Sm3Te4 (space group I-43d) | r²SCAN (remark: 4f levels left out) | theoretical VBM–CBM gap: 0.00 eV